compound & space group & case & functional & remark & result \\
\hline
monoclinic HfO$_{2}$ & P2$_{1}$/c & substitutional molybdenum impurity at the hafnium site (Mo$_\text{Hf}$), net magnetization 2 μB (q = 0), 3 μB (q = -1) & r²SCAN & the host also self-traps holes; from an extrapolated curve; such barriers missed their lab check, and real ones can be far lower & ΔE$_{b}$ for hole capture, q = -1 (classical, from potential energy curves along the configuration coordinate) 1.20 eV \\
4H-SiC & P63mc & Ni on Si's site, on the hexagonal site of Si, net spin 2 μB at charge 0 and 3 μB at charge -1 & HISS & from an extrapolated curve; such barriers missed their lab check, and real ones can be far lower & ΔE$_{b}$ for hole capture, q = -1 (classical, from potential energy curves along the configuration coordinate) 0.47 eV \\
wurtzite GaN & P63mc & Sc on Ga's site next to a vacancy of Ga, net spin 3 μB at charge 0 and 2 μB at charge -1 & DD-r2SCAN & the spin is unsure; from an extrapolated curve; such barriers missed their lab check, and real ones can be far lower & electron capture barrier E$_{b}$ (classical, CCD, initial charge state q = 0) 1.11 eV \\
beta-Si3N4 & P63/m & Sn on Si's site, net spin 0 μB at charge 0 and 1 μB at charge -1 & HSE & one charge is never the lowest (negative U); such barriers missed their lab check, and real ones can be far lower & electron capture barrier E$_{b}$ (classical, CCD, initial charge state q = 0) 0.11 eV; Marcus barrier height for electron trapping at the defect with charge 0 0.12 eV \\
Si & - & hafnium in an interstitial position (Hf$_\text{i}$), net magnetization 2 μB (q = +2), 3 μB (q = +1) & HISS & the spin is unsure; from an extrapolated curve; such barriers missed their lab check, and real ones can be far lower & ΔE$_{b}$ for hole capture, q = +1 (classical, from potential energy curves along the configuration coordinate) 0.66 eV \\
α-quartz SiO$_{2}$ & - & complex formed by a substitutional arsenic impurity at the silicon site and an oxygen vacancy defect (As$_\text{Si}$–Vac$_\text{O}$), net magnetization 1 μB (q = +2), 0 μB (q = +1), metastable geometry for q = +2 & HISS & such barriers missed their lab check, and real ones can be far lower & ΔE$_{b}$ for hole capture, q = +1 (classical, from potential energy curves along the configuration coordinate) 0.03 eV; E$_{b}$ (Marcus), hole capture, q = +1 0.04 eV \\
monoclinic ZrO$_{2}$ & P2$_{1}$/c & substitutional ruthenium impurity at the zirconium site (Ru$_\text{Zr}$), net magnetization 2 μB (q = 0), 1 μB (q = -1) & r²SCAN & from an extrapolated curve; such barriers missed their lab check, and real ones can be far lower & electron capture barrier E$_{b}$ (classical, CCD, initial charge state q = 0) 0.48 eV \\